Calculated properties

According to r2SCAN+SOC, RhPb (P6/mmm) (r2SCAN structure) has an a-axis ρ₀λ figure of merit in the constant-mean-free-path approximation of 56.1 ×10⁻¹⁶ Ω m², a ρ₀λ product along c (constant mean free path approximation) of 6.50 ×10⁻¹⁶ Ω m² and a ρλ product (constant mean free path, from the direction-averaged conductivity) of 15.8 ×10⁻¹⁶ Ω m².